First-principles data

crystal & symmetry & method & average volume per atom [Å³ per atom] \\
\hline
hexagonal AlV$_6$SiC$_4$ & P$\bar{6}$m2 & PET-OMat-S (machine-learned potential) & 10.8 \\